DFT results

crystal, case, functional, remark, segregation energy from the ninth atomic layer to the fourth atomic layer (under a dimer row) (negative if favourable) [eV]
clean Ge(001)-2×1, "neutral S atom on Ge's site, 1.28 nm² cell", RPBE//r2SCAN+rVV10, r2SCAN+rVV10 missed its lab check; includes a rearrangement of the surface; may include the trapping of the dopant's carrier, -1.14